[r²SCAN] MnPd2Cu (P4/mmm): g(EF) = 0.27 per eV per atom
[r2SCAN+rVV10] Ce3Tl3GeS8 (R-3m): saturation magnetic polarisation Js = 0.028 T, spin polarization at EF = 100 %
[r2SCAN with spin–orbit coupling] HfLaF7 (P2_1): r2SCAN+SOC band gap = 7.28 eV
[r2SCAN+rVV10] Y3Te2Se (I4/mmm): g(EF) = 0.51 per eV per atom
[r²SCAN] La2Ti3O9 (P21): ratio of bulk to shear moduli (K/G) = 2.83, vl = 5.11 km s⁻¹, transverse elastic wave velocity vt = 2.50 km s⁻¹, mean sound velocity vm = 2.81 km s⁻¹, θD = 346 K, minimum lattice thermal conductivity κ_min = 0.96 W m⁻¹ K⁻¹
[r²SCAN] AlNiFeMn (F-43m): g(EF) = 0.47 per eV per atom
[r²SCAN] RhMo3Nb6 (P2_1/m): Nb 4d orbital occupancy per atom = 4.2, niobium 4d band centre (filled states only, Fermi level at zero) = -2.19 eV, Mo 4d orbital occupancy per atom = 5.2, molybdenum 4d band centre (filled states only, Fermi level at zero) = -2.14 eV, Rh 4d orbital occupancy per atom = 8.2, rhodium 4d band centre (filled states only, Fermi level at zero) = -3.37 eV
[r²SCAN] Pb9Rb4 (P2_1/m): shortest Pb–Pb distance = 3.09 Å, NN Rb–Pb separation = 3.75 Å
[r²SCAN] Yb(CO3)(OH) (P2_12_12_1): E_hull = 0.0 meV/atom, cohesion energy = 5.49 eV/atom, D_calc = 5.95 g cm⁻³, formation energy per atom including spin-orbit coupling = -2.168 eV/atom
[r²SCAN] AlAu3Pd6 (P2_1/m): volume = 15.5 A^3/atom
[r²SCAN] Pt3Pd6Ca2Sr (R-3m): NN Pd–Pt separation = 2.68 Å, NN Ca–Pd separation = 3.09 Å, NN Sr–Pt separation = 3.13 Å
[r2SCAN+rVV10 shifted to the HSE06 gap] AuSeO3 (P-1): principal refractive index at 589 nm (32° from b) = 2.09, refractive index n at 44° from [100] (λ = 589 nm) = 2.37, 589 nm refractive index for polarization 51° off the c-axis = 2.63